Calculated properties

Q: What does DFT-r2SCAN give for ZnTe (F-43m) with I on 1.56% of the Te sites (2.8×10²⁰ cm⁻³) (periodic array of neutral dopants, at the undoped r2SCAN+rVV10 lattice, no spin-orbit coupling) (remark: not checked against measurements; the sampled k-points may miss some valleys)?
A: The εF − εc is 0.490 eV.

Q: What does PBE0-D3(BJ)//ωB97X-D3(BJ) give for the vapor-phase conversion of AlH₂F and BH₃ into AlH₃ and BH₂F by exchange of ligands (remark: not checked against measurements)?
A: The enthalpy of reaction at 298 K is 33.7 kJ/mol.

Task: estimate the RPBE//rev-vdW-DF2 result for SiH₂I₂* → SiH₂I* + I* on Br-precovered, Si-terminated NbSi₂(10-12) (6.5 Br/nm²) (A = 1.53 nm²) (remark: the surface itself rearranges; the layer rearranges into a higher form than its reference, and a lower one may exist; the barrier may be too low, as DFT didn't follow the whole path).
Answer: reverse reaction barrier with respect to separately adsorbed products 1.32 eV and ETS relative to the gas-phase reactant 2.82 eV

Task: estimate the HSE06 (partly with r²SCAN force constants) + T-matrix and Boltzmann transport result for a substitutional P impurity at the O site in rutile SnO₂ (q = +3, P relaxed into a vacancy–P_i-like complex, phonon–electron scattering omitted, n_def = 1 × 10^20 cm^-3, directional avg.) (remark: the same calculation in r2SCAN missed its lab check on dopants that give free carriers; the defect's scattering is probably a little low).
Answer: lattice thermal conductivity κL at 300 K including only the force-constant perturbation of the defect 21.2 W/m-K

Q: What does r²SCAN on r²SCAN+rVV10 geometries give for a C atom (in C7H13N2Ti; bonded to 3 H and N; one of 2 alike) of the adsorbed product of the step N-Ti(C5H5)(NMe2)2* + NH3 → N-Ti(C5H5)(NH2)(NMe2)* + HNMe2 (earlier: TiCp(NMe2)3 binds at N-H and loses NMe2 as HNMe2) on NH-terminated TiN(111) (1 ML of NH on the sites of the next N layer) (areal coverage of 1.08 per square nanometer) (remark: an idealized termination; the product may have lower forms; the hole is probably overscreened in this small cell)?
A: The atoms-in-molecules (AIM) charge on C with the core vacancy present and its charge counted is -0.77 e and the number of electrons gained by the adsorbate on core-hole formation from Bader analysis, which overestimates the charge transfer is 0.58.

Task: estimate the rev-vdW-DF2 result for the Co(CH₂CHCH₂)(CO)₃* fragmentation step giving Co(CO)₃* + CH₂CHCH₂* on an Co(0001) slab (remark: this method missed its lab check; it probably has a faster way to split).
Answer: ETS relative to the gas-phase reactant -2.37 eV

Task: estimate the DFT-HSE06 result for oxygen vacancy (V_O) in the vicinity of the HfO₂/GaAs(110) interface (0.8 Å into the amorphous HfO2 from interface 1, the upper (110) face of GaAs against HfO2, at a site bonded to 1 Ga + 2 Hf) (remark: one site in one model; not converged with the cell's size; this method missed its lab check).
Answer: effective U for charge state 0 1.43 eV and effective U for charge state -1 -0.11 eV

Task: estimate the r²SCAN+rVV10 + harmonic transition-state theory on rescaled r²SCAN geometries and vibrations result for Brᵢ diffusion in Cu [#225] (path through substitutional Br formed by Cu kick-out, 1 bar Br₂ atmosphere, ideal dilute behaviour assumed, compound formation excluded) (remark: not checked against measurements; the small cell strains the interstitial, raising its energy; the small cell strains the saddle, raising its energy; one saddle of the network is mostly a move of host atoms, with an assumed prefactor; one hop wasn't confirmed by a DFT saddle, so a barrier may be higher).
Answer: log10 permeability in atoms/(m·s) at 100 °C -62.6, log10 permeability in atoms/(m·s) at 400 °C -26.6 and log10 permeability in atoms/(m·s) at 800 °C -9.9

Q: What does r²SCAN with half a core hole give for an O atom (neighbours Ga at 2.00 Å (which has 6 O), In at 2.09 Å (6 O), In at 2.14 Å (6 O), In at 2.24 Å (6 O)) in amorphous In-Ga oxide (In:Ga = 2:1) (defect-free, quenched sample 3, 1 eV broadening, energy scale calibrated to ZnO's measured peak) (remark: not checked against measurements; a learned potential made the glass)?
A: The O K-edge XANES peak height (absolute cross section, peak 1 of 2) is 0.92 Mb and the σ_abs at O K-edge peak 2 of 2 is 1.04 Mb.

Q: What does rev-vdW-DF2 give for adsorbed NH₂ on bare Ru(10-10) (intact molecule, surface coverage 1.09 nm^-2)?
A: The shortest interfacial N-Ru bond, adsorbate N to substrate Ru is 2.10 Å.

Q: What does LAK on r²SCAN geometries give for Te-substituted AlAs (F-43m, 1.56% Te occupancy on the As site, 3.4×10²⁰ cm⁻³) (neutral dopants on a regular lattice, r2SCAN cell of the dopant-free crystal, SOC off) (remark: the same calculation in HSE06 missed its lab check)?
A: The Drude effective mass of the dopant-free host with as many conduction electrons, modelled with rigid bands is 0.404 m_e and the unscreened plasma energy of the undoped host in the rigid-band approximation at the same electron concentration is 1.08 eV.

Task: estimate the r²SCAN ΔSCF on r²SCAN+rVV10 geometries result for an F atom (in F5Mo; bonded to Mo; F-Mo 1.84 Å; one of 3 alike) of reacted MoF6 (split into F5Mo (on O and Y) and F (on Y)) on adsorbate-free Y₂O₃(111) in the bixbyite structure (areal coverage of 0.52 per square nanometer) (remark: not checked against measurements; other products may be lower; less sure, as electrons probably drifted into a level that the hole pulls down).
Answer: chemical shift ΔEb of the fluorine 1s binding energy relative to fluorine bonded to molybdenum in MoF₆ vapour -2.91 eV and F 1s BE shift due to final-state effects, referenced to F bound to Mo in MoF₆ vapor -1.58 eV

Task: estimate the TASK on r²SCAN geometries result for Zn₂SnO₄ (P₄₁₂₂) doped with Hf on 3.12% of the Zn sites (7.7×10²⁰ cm⁻³) (uncharged dopants in a regular array, each next to 6 oxygen atoms, r2SCAN lattice as before doping, SOC ignored) (remark: the same calculation in HSE06 missed its lab check).
Answer: optical band gap widening of the undoped host with the same number of electrons in the rigid-band model 1.284 eV, Drude effective mass of the dopant-free host with as many conduction electrons, modelled with rigid bands 0.487 m_e and unscreened plasma energy of the undoped host in the rigid-band approximation at the same electron concentration 2.09 eV

Task: estimate the optB86b-vdW on r²SCAN geometries result for vacancy-assisted Y migration in Mo [#229] (Mo-site substitutional–vacancy pair, vacancy also on the Mo site) (remark: not checked against measurements).
Answer: activation energy for migration in three dimensions 1.52 eV, E_saddle,max (solute hops) − E_min (solute–vacancy pair) 0.31 eV and impurity–vacancy binding energy (positive if attractive) 0.54 eV

Q: What does DFT-r2SCAN give for a Ga atom (bonded to 4 O; 3.73 Å from the defect) at an O vacancy (charge +2; the missing O was bonded to 1 In and 2 Ga; nearest metals Ga at 2.1 Å, Ga at 2.4 Å, In at 2.5 Å, Ga at 3.6 Å and Ga at 3.6 Å) in amorphous In-Ga-O with In:Ga = 1:5 (remark: such values missed their lab check; a learned potential made the glass; includes a lasting rearrangement of the glass)?
A: The ⁷¹Ga NMR quadrupolar coupling parameter C_Q is -10.5 MHz and the asymmetry parameter η of the electric field gradient tensor is 0.48.

Q: What does HSE06 on r²SCAN geometries give for an O atom (bonded to 3 In and 1 Zn; 2.94 Å from the defect) at an O vacancy (charge +2; the missing O was bonded to 3 In and 1 Zn; nearest metals Zn at 2.2 Å, In at 2.4 Å, In at 2.5 Å, In at 2.6 Å and In at 3.0 Å) in amorphous In-Ga-Zn-O (In:Ga:Zn = 5:1:3) (remark: such values missed their lab check; a learned potential made the glass; the sign means little, as η is near 1)?
A: The NQCC C_Q for ¹⁷O is 1.92 MHz.

Q: What does DFT-r2SCAN give for an O atom (bonded to 2 In and 1 Ga; 3.76 Å from the defect) at interstitial H (charge -1; as H on metal; nearest metals In at 1.8 Å, In at 3.0 Å, Ga at 3.1 Å, Ga at 3.2 Å and Ga at 3.2 Å) in amorphous In-Ga-Zn oxide (In:Ga:Zn = 1:4:1) (remark: such values missed their lab check; a learned potential made the glass; usually not the lowest form at this charge; includes a lasting rearrangement of the glass)?
A: The NQCC C_Q for ¹⁷O is 4.41 MHz and the asymmetry parameter η of the electric field gradient tensor is 0.65.

Q: What does r²SCAN on HSE06 geometries give for O on P's site next to O on P's site in zinc-blende InP [F-43m] (charge +1, spin 1/2, about Cs symmetry, nucleus: P with 4 In at 2.56 to 2.63 Å, 4.46 Å from the atom with the most spin, mean of 2 alike) (remark: this charge is never the stable one)?
A: The N↑ − N↓ in the atom's Voronoi cell is 0.019 electrons.

Q: What does RPBE on r²SCAN+rVV10 geometries give for an MFM capacitor of tetragonal (P4mm) PbTiO₃ (001) with its Co-terminated CoAl(001) top and bottom electrodes shorted (N = 16 cation planes, terminations TiO₂ (bottom) and PbO (top), CoAl electrodes, CsCl structure, in-plane lattice set by the film, sharp interfaces, single domain, P away from the top interface) (remark: the same calculation in HSE06 missed its lab check; sensitive to spin; carriers spilled into the film in r2SCAN+rVV10, so barriers and fields reflect a pinned band edge, not the interface)?
A: The electron Schottky barrier height with polarization pointing away from the interface is 0.54 eV, the n-type Schottky barrier with polarisation pointing towards the interface is -0.36 eV, the hole barrier Φh at the interface with negative bound polarization charge is 1.20 eV and the p-type Schottky barrier with polarisation pointing towards the interface is 2.10 eV.

Q: What does r²SCAN+rVV10//rev-vdW-DF2 give for the dissociation of adsorbed C₂H₅ into adsorbed C₂H₄ and H on Si/Ti-terminated C54 TiSi₂(131) (a < b < c setting) (remark: the same calculation in rev-vdW-DF2 missed its lab check)?
A: The energy barrier for the surface reaction from the adsorbed initial state is 0.76 eV.

Q: What does HSE06 ΔSCF on r²SCAN+rVV10 geometries give for a Zr atom (in C8H26N4Zr; bonded to 4 N, and to 2 O of the surface) of reacted Zr(NMe2)4 (turned into C8H26N4Zr (with H2 from the slab, on O)) on (001)-oriented anatase TiO₂ after surface hydroxylation (4.7 × 10¹⁴ terminal OH groups/cm²) (areal coverage of 0.78 per square nanometer) (remark: its lab check passed, but had no case like this; the real surface's full reconstruction is left out; its calibration, in a metal, may not carry over; other products may be lower; less sure for a transition metal in a compound)?
A: The EB(Zr 3d5/2) (adsorbate-free surface E_vac = 0, calibrated to one experimental line) is 186.63 eV.

Q: What does r²SCAN+rVV10 give for the band of the O-H stretch of weakly hydrogen-bonded OH bonded to two Ir (one mode per cell) at the reacting site after the step Ru(EtCp)2 → C14H17Ru* + H* (Ru(EtCp)2 dissociates at a C-H bond of an ethyl's CH3) on p(2×2)-O on Ir(111) at a quarter monolayer in fcc hollows (simulation cell of 1.0 nm²) (remark: such values missed their lab check in r2SCAN+rVV10; the product may have lower forms)?
A: The vibrational frequency in the harmonic approximation is 3622 1/cm and the vibrational wavenumber in the harmonic approximation with hydrogen exchanged for deuterium is 2636 1/cm.

Task: estimate the r²SCAN+rVV10 result for wurtzite ZnS doped with 50% Mg on the cation sites (σ = 0, Zn₂₄Mg₂₄S₄₈ SQS (one configuration), homogeneous P reversal, wurtzite → h-BN-like → inverted wurtzite) (remark: not checked against measurements).
Answer: barrier height for polarization switching 202.6 meV per formula unit and E_reversed − E_initial (dopants fixed in place) 0.1 meV per formula unit

Q: What does rev-vdW-DF2//r²SCAN+rVV10 give for the reaction O-H* + InMe3 → O-InMe2* + CH4 (first ligand exchange) on α-cristobalite SiO₂(101) bearing 2.4 OSiMe3 groups and 2.4 OH groups per nm² (simulation cell of area 1.63 nm²) (remark: r2SCAN+rVV10 missed its lab check on barriers)?
A: The activation energy from the adsorbed state is 0.65 eV, the transition-state energy relative to the separated reactants is 0.12 eV, the reverse barrier height measured from the adsorbed product state is 1.38 eV and the overall kinetic barrier (largest E_later − E_earlier over all pairs of states, counting desorption) is 0.65 eV.

Task: estimate the r²SCAN+rVV10 result for wurtzite-type AlN with calcium substituted on 16.7% and zirconium on 16.7% of the cation sites ((0001) film, biaxial strain ε = +3%, one Al₃₂Ca₈Zr₈N₄₈ quasirandom cell, lowest-lying unconstrained +P to −P path found, 48 f.u.) (remark: not checked against measurements).
Answer: barrier height for polarization switching 34.3 meV per formula unit

Task: estimate the DLPNO-CCSD(T)/CBS//B3LYP-D4 plus ωB97M-V/SMD solvation result for the aqueous cleavage of the Al-O bond of Al(OH)2(H2O)-OSi(OH)3 (a cluster model of a silicate of Al) by HF (3 further explicit waters, etchant at 1 mol/L, a path on which the metal first binds the new group) (remark: this method missed its lab check; the change with temperature is unreliable; the metal has fewer neighbors than in many solids, so may react far more easily than its film; the metal may hold too few waters; ωB97M-V's barriers on metals are below measured ones; forms with a further bridge, which can be much lower, were left out).
Answer: log10 of the pseudo-first-order Eyring rate constant per bond in s⁻¹ at 80 °C and 1 mol/L etchant 5.5

Task: estimate the PBEsol ΔSCF on r²SCAN geometries result for Si on Al's site next to Zn on Al's site in alpha-Al2O3 [R-3c] (charge 0, atom: O with 1 Si at 1.82 Å, 2 Al at 1.84 to 1.88 Å and 1 Zn at 2.25 Å, 1.8 Å from the defect) (remark: such values missed their lab check).
Answer: ΔBE(O 1s) vs. defect-free bulk -0.05 eV

Q: What does DD-PBE0 give for substitutional Cl on the O site in amorphous Ga-Zn-O (Ga:Zn = 1:1) (at the oxygen site bound to gallium at 1.83 and 1.88 Å and to zinc at 1.99 Å before defect formation) (remark: a learned potential made the glass; not checked against measurements; one site in one model; one of its charges may have a lower form; includes a lasting rearrangement of the glass)?
A: The (+/-) thermodynamic transition level below the conduction band edge is 0.38 eV.

Q: What does DLPNO-CCSD(T)/CBS//B3LYP-D4 plus ωB97M-V/SMD solvation give for the aqueous cleavage of the Si-C bond of Si(CH3)(OH)2-CH3 (a cluster model of a low-k organosilicate) by F⁻ (3 further explicit waters, etchant at 1 mol/L, associative path) (remark: this method missed its lab check)?
A: The Gibbs free energy of activation ΔG‡ at 25 °C for the greatest climb from the reactants or any previously reached minimum is 168.5 kJ/mol and the log10 of the pseudo-first-order Eyring rate constant per bond in s⁻¹ at 25 °C and 1 mol/L etchant is -16.7.

Q: What does r²SCAN on HSE06 geometries give for a substitutional Ca impurity at the Si site in 4H-SiC (4H polytype, charge -1, spin 1/2, on the quasi-cubic site of Si, about Cs symmetry, nucleus: Si with 4 C at 1.87 to 1.89 Å, 3.21 Å from the atom with the most spin) (remark: rough, as it's sensitive to the k-mesh; the isotropic part lacks core polarization)?
A: The isotropic part of the ²⁹Si hyperfine tensor is -5.02 MHz and the anisotropic HF interaction constant b for ²⁹Si (defined by A∥ = a + 2b) is -0.74 MHz.

Task: estimate the DFT-r2SCAN result for an In atom (neighbours O at 2.10, 2.14, 2.15, 2.19 and 2.28 Å; nearest metal Zn at 2.96 Å; 5.27 Å from the defect) at an O vacancy holding one H (charge 0; as H on metal; the missing O was bonded to 3 In and 1 Zn; nearest metals Zn at 1.8 Å, In at 2.2 Å, In at 2.4 Å, In at 2.6 Å and Zn at 3.0 Å) in a-InGaZnO₄ (remark: not checked against measurements; a learned potential made the glass; it may ionize in a larger cell; this method's Ga and In couplings were 30 to 70% too small in two measured radicals; the isotropic part lacks core polarization; this form is never the stable one in HSE06).
Answer: A_iso(¹¹⁵In) 101 MHz, smallest-magnitude principal value of the ¹¹⁵In hyperfine tensor 100 MHz, principal hyperfine parameter Aii of ¹¹⁵In (second largest in magnitude) 100 MHz and largest-magnitude eigenvalue of the In-115 hyperfine matrix 103 MHz

Q: What does rev-vdW-DF2 give for an interstitial N atom beneath the NiAl(100) surface with Al termination (least strongly bound atom of the N adlayer (4.5 nm⁻², 3 per cell), lowest-energy site at a depth of up to 2.15 Å, other adatoms remaining on the surface)?
A: The greatest distance moved by a host atom under the combined influence of the cell's N atoms is 0.84 Å and the substrate deformation energy per supercell caused by all its N atoms is 1.32 eV.